Calculated properties

Calculations on orthorhombic Na₃AsS₄ [Pmn2₁, #31] (using the Ag₃AsS₄ cell parameters) with PBE0 yield a calculated band gap of 3.71 eV.
Calculations on monoclinic LiLu₂NbO₆ [P2₁/c, #14] (-0.8% isotropic strain within the (010) plane) with r²SCAN+SOC yield an energy relative to the unstrained cell of 0.777 meV/atom and a mean in-plane stress, positive in tension of -1.365 GPa.
With HLE17, we obtain for trigonal Ba₃MnSb₂O₆ [P3̄m1, #164] (at 3 gigapascals) a net moment of 0.37 μB per atom.
With hybrid DFT (HSE06), we obtain for Cs2AuBi [Cmcm] (+1.5% biaxial strain in the (100) plane) a calculated smallest direct gap of 1.202 eV, a hole mass (harmonic mean over directions) of 1.308 m_e, an energy relative to the unstrained cell of 1.742 meV/atom and a mean in-plane stress, positive in tension of 0.396 GPa.